First-principles data

| crystal | space group | theory | result |
|---|---|---|---|
| MgY$_2$S$_4$ | Pnma | DFT (r2SCAN) | Mg–S nearest-neighbor distance 2.39 Å; Y–S nearest-neighbor distance 2.70 Å |
| InHgSeCl | P3m1 | r2SCAN+rVV10 shifted to the HSE06 gap | refractive index for 589 nm light polarised normal to the c axis 2.60; RI at 589 nm (along c) 2.69 |